DFT results

Compound; Space group; System; Theory; Result
Co-Pd compound CoPd; P-6m2; double counting: fixed, kelvin: 600; PBEsol+DMFT at 600 K with a fixed double counting; magnetic ions' share of the states at the poorer edge of the gap by DMFT, taken as 0 if there is no gap or a wide band sets it 0.0 %
lithium cobalt orthosilicate (Li2CoSiO4); Pc; double counting: following, kelvin: 600; PBEsol+DMFT at 600 K; "magnetic ions' share of the states at the poorer edge of the gap by DMFT, taken as 0 if there is no gap or a wide band sets it 86 %; mean lasting moment of the Co atoms by DMFT 2.9 μB"
manganese iron arsenide MnFe2As3; P6_3/mcm; double counting: fixed, kelvin: 600; PBEsol+DMFT at 600 K with a fixed double counting; magnetic ions' share of the states at the poorer edge of the gap by DMFT, taken as 0 if there is no gap or a wide band sets it 0.0 %
Fe(BF4)F; P4/n; double counting: following, kelvin: 600; PBEsol+DMFT at 600 K; magnetic ions' share of the states at the poorer edge of the gap by DMFT, taken as 0 if there is no gap or a wide band sets it 95 %
tantalum manganese boride TaMnB; P-62m; double counting: fixed, kelvin: 600; PBEsol+DMFT at 600 K with a fixed double counting; "magnetic ions' share of the states at the poorer edge of the gap by DMFT, taken as 0 if there is no gap or a wide band sets it 0.0 %; mean lasting moment of the Mn atoms by DMFT 0.2 μB"
layered Li2MnO3; C2/m; u: 7.1, double counting: following, kelvin: 600; PBEsol+DMFT at 600 K with U = 7.1 eV and no U on the anions; magnetic ions' share of the states at the poorer edge of the gap by DMFT, taken as 0 if there is no gap or a wide band sets it 54 %
tungsten manganese beryllium boride W3Mn3Be2B; P-62m; double counting: fixed, kelvin: 600; PBEsol+DMFT at 600 K with a fixed double counting; "magnetic ions' share of the states at the poorer edge of the gap by DMFT, taken as 0 if there is no gap or a wide band sets it 0.0 %; mean lasting moment of the Mn atoms by DMFT 0.1 μB"
TiFe5; F-43m; double counting: fixed, kelvin: 600; PBEsol+DMFT at 600 K with a fixed double counting; magnetic ions' share of the states at the poorer edge of the gap by DMFT, taken as 0 if there is no gap or a wide band sets it 0.0 %
manganese rhodium arsenide Mn4Rh5As; P4/m; double counting: fixed, kelvin: 600; PBEsol+DMFT at 600 K with a fixed double counting; "magnetic ions' share of the states at the poorer edge of the gap by DMFT, taken as 0 if there is no gap or a wide band sets it 0.0 %; mean lasting moment of the Mn atoms by DMFT 3.9 μB"
wurtzite manganese monoxide; P6_3mc; -; PBEsol+DMFT at 600 K; magnetic ions' share of the states at the poorer edge of the gap by DMFT, taken as 0 if there is no gap or a wide band sets it 0.0 %
Co-Pt-Be compound CoPtBe2; Fm-3m; double counting: fixed, kelvin: 600; PBEsol+DMFT at 600 K with a fixed double counting; magnetic ions' share of the states at the poorer edge of the gap by DMFT, taken as 0 if there is no gap or a wide band sets it 0.0 %
TiCrGeC; P63mc; double counting: fixed, kelvin: 600; PBEsol+DMFT at 600 K with a fixed double counting; magnetic ions' share of the states at the poorer edge of the gap by DMFT, taken as 0 if there is no gap or a wide band sets it 0.0 %
lanthanum iron bromide LaFeBr; P-3m1; double counting: following, kelvin: 600; PBEsol+DMFT at 600 K; magnetic ions' share of the states at the poorer edge of the gap by DMFT, taken as 0 if there is no gap or a wide band sets it 0.0 %
MnFeO2(OH)2; Fdd2; double counting: following, kelvin: 600; PBEsol+DMFT at 600 K; magnetic ions' share of the states at the poorer edge of the gap by DMFT, taken as 0 if there is no gap or a wide band sets it 27 %
lanthanum manganese niobium oxide La2MnNbO6; P2_1/c; double counting: following, kelvin: 1200; PBEsol+DMFT at 1200 K; magnetic ions' share of the states at the poorer edge of the gap by DMFT, taken as 0 if there is no gap or a wide band sets it 69 %
VCoNi5; Cm; double counting: fixed, kelvin: 600; PBEsol+DMFT at 600 K with a fixed double counting; magnetic ions' share of the states at the poorer edge of the gap by DMFT, taken as 0 if there is no gap or a wide band sets it 0.0 %
thiospinel magnesium thiochromite; -; double counting: following, kelvin: 600; PBEsol+DMFT at 600 K; magnetic ions' share of the states at the poorer edge of the gap by DMFT, taken as 0 if there is no gap or a wide band sets it 56 %
CuMn2O6; P-31m; -; PBEsol+DMFT at 600 K; "magnetic ions' share of the states at the poorer edge of the gap by DMFT, taken as 0 if there is no gap or a wide band sets it 0.0 %; mean lasting moment of the Mn atoms by DMFT 2.2 μB"
lithium vanadium oxide LiV2O4; Fd-3m; double counting: fixed, kelvin: 600; PBEsol+DMFT at 600 K with a fixed double counting; magnetic ions' share of the states at the poorer edge of the gap by DMFT, taken as 0 if there is no gap or a wide band sets it 0.0 %
trirutile Cr2WO6; -; -; PBEsol+DMFT at 600 K; "magnetic ions' share of the states at the poorer edge of the gap by DMFT, taken as 0 if there is no gap or a wide band sets it 30 %; mean lasting moment of the Cr atoms by DMFT 2.9 μB"
thallium nickel selenide TlNi2Se2; I4/mmm; double counting: fixed, kelvin: 600; PBEsol+DMFT at 600 K with a fixed double counting; magnetic ions' share of the states at the poorer edge of the gap by DMFT, taken as 0 if there is no gap or a wide band sets it 0.0 %
LaNbO3; Pnma; double counting: following, kelvin: 600; PBEsol+DMFT at 600 K; magnetic ions' share of the states at the poorer edge of the gap by DMFT, taken as 0 if there is no gap or a wide band sets it 0.0 %
yttrium iron iodide YFeI; P-3m1; double counting: following, kelvin: 600; PBEsol+DMFT at 600 K; magnetic ions' share of the states at the poorer edge of the gap by DMFT, taken as 0 if there is no gap or a wide band sets it 0.0 %
K2FeAs2; Ibam; double counting: fixed, kelvin: 600; PBEsol+DMFT at 600 K with a fixed double counting; magnetic ions' share of the states at the poorer edge of the gap by DMFT, taken as 0 if there is no gap or a wide band sets it 0.0 %
barium copper zirconium oxide Ba4Cu3ZrO9; Pm-3n; double counting: following, kelvin: 600; PBEsol+DMFT at 600 K; magnetic ions' share of the states at the poorer edge of the gap by DMFT, taken as 0 if there is no gap or a wide band sets it 0.0 %
SrMnAsF; P4/nmm; double counting: following, kelvin: 600; PBEsol+DMFT at 600 K; magnetic ions' share of the states at the poorer edge of the gap by DMFT, taken as 0 if there is no gap or a wide band sets it 20 %
half-Heusler MnNiAs; -; double counting: fixed, kelvin: 600; PBEsol+DMFT at 600 K with a fixed double counting; magnetic ions' share of the states at the poorer edge of the gap by DMFT, taken as 0 if there is no gap or a wide band sets it 0.0 %
NaCo2O4; Pmmn; double counting: following, kelvin: 600; PBEsol+DMFT at 600 K with no U on the anions; magnetic ions' share of the states at the poorer edge of the gap by DMFT, taken as 0 if there is no gap or a wide band sets it 0.0 %
RbCaFe4P4; P4/mmm; -; PBEsol+DMFT at 600 K with a fixed double counting; magnetic ions' share of the states at the poorer edge of the gap by DMFT, taken as 0 if there is no gap or a wide band sets it 0.0 %
CoThTe3; Cmcm; double counting: fixed, kelvin: 600; PBEsol+DMFT at 600 K with a fixed double counting; magnetic ions' share of the states at the poorer edge of the gap by DMFT, taken as 0 if there is no gap or a wide band sets it 0.0 %
manganese niobium bromide MnNbBr6; C2; u: 4.0, double counting: following, kelvin: 600; PBEsol+DMFT at 600 K with U = 4 eV; magnetic ions' share of the states at the poorer edge of the gap by DMFT, taken as 0 if there is no gap or a wide band sets it 0.0 %
FeGeAs2; I-42d; double counting: fixed, kelvin: 600; PBEsol+DMFT at 600 K with a fixed double counting; magnetic ions' share of the states at the poorer edge of the gap by DMFT, taken as 0 if there is no gap or a wide band sets it 0.0 %